First-principles data

Crystal; Symmetry; Case; Method; Remark; Result
Si; Fd-3m; cleavage through a sheet of As on Si sites in the (111) plane, 1.95 As per nm² or 1 per 4 primitive cells of the plane, neutral cell, cut between atomic planes 2.36 Å apart; HSE06 on r2SCAN geometries; "not checked against measurements; may depend on the slab's thickness; less certain, as the guest may lift the face's reconstruction"; "change in the relaxed work of separation per As atom (its segregation energy from the crystal to the new surface, negative if it embrittles) -1.70 eV; relative change in the relaxed work of separation (from the pure crystal's) -17.4 %; relaxed work of separation (both faces together) 2.53 J/m²"
Rh (rhodium); Fm-3m; cleavage through a sheet of As on Rh sites in the (111) plane, 4.0 As per nm² or 1 per 4 primitive cells of the plane, neutral cell, cut between atomic planes 2.19 Å apart; DFT (r2SCAN); this method missed its lab check; "change in the relaxed work of separation per As atom (its segregation energy from the crystal to the new surface, negative if it embrittles) -1.35 eV; relative change in the relaxed work of separation (from the pure crystal's) -19.0 %"